First-principles data

1. rhombohedral ordered Cd0.6Zn0.4Se0.2Te0.8 (11-20) surface (R3m), 6.6 Å film: r²SCAN ionization energy 5.6 eV
2. hexagonal Zr2NiZn3 (10-10) surface (P6_3/mmc), 8.8 Å film: PBEsol net magnetic moment μ 0.2 Bohr magnetons per atom
3. In4P3Sb (P1), Sn substituting for In (site 1 of 8), 1 in 16: r²SCAN lattice parameter a 4.289 Å, lattice parameter b 7.494 Å, c-axis length 14.64 Å, doped-site bond distance d_avg, averaged over the 4 nearest neighbours 2.637 Å, atomic volume change ΔΩ/Ω0 0.726 %
4. orthorhombic Ca2CuGa3Al4 (C222), germanium replacing gallium (Ge_{Ga}) (5-fold site), 1 in 9: GAM N(E) within ~0.4 eV of EF 0.337 states/eV per atom
5. BeP2 (C2/c): r²SCAN minimum interatomic distance 2.118 Å
6. alpha-vanadium(V) oxide (Pmmn), antimony replacing vanadium (Sb_{V}), 1 in 8: HISS calculated maximum gap around the Fermi energy 3.841 eV, calculated electronic gap between occupied and empty levels 3.841 eV; vs experiment: undoped V2O5 (Pmmn): band gap 2.2 eV (indirect)
7. cubic Rb2ReBr6 (Fm-3m), neutral vacant bromine site (Va_{Br}), 36-atom cell: r²SCAN (remark: not the ground state) M_tot per cell 13 Bohr magnetons, largest local spin magnetic moment μ_spin 2.779 Bohr magnetons
8. monoclinic ordered Cd0.375Hg0.5Zn0.125S (Pm), silver replacing cadmium (Ag_{Cd}) (site 3 of 3), 1 in 6: r2SCAN+D4 (remark: doubtful) M_tot per cell 0.471 Bohr magnetons, largest local spin magnetic moment μ_spin 0.067 Bohr magnetons
9. orthorhombic NiCu5 (010) surface (Amm2), 3.8 Å film: HSE06 (remark: doubtful: it includes the strain energy of another functional's geometry) γ_surf 1.4 J m-2
10. rhombohedral ScPt3Ga3 (R-3), neutral native platinum interstitial (Pt_{i}), 28-atom cell, from the pure elements: r²SCAN ΔEf 1.1 eV
11. orthorhombic Ni8InAu3Zn4 (Immm): PBEsol volume per atom 13 Å³ per atom
12. Ta5Nb3C2N2 (P3m1), Hf substituting for Nb (site 1 of 3), 1 in 12: r²SCAN substitution energy -0.3 eV